First-principles data

Formula	System	Theory	Strain energy Es [meV per atom]	Shear stress τ [GPa]
zinc-blende BeTe	shear strain of +2.25% between the [110] and [001] directions	PET-OMAD-S (machine-learned potential)	1.656	1.083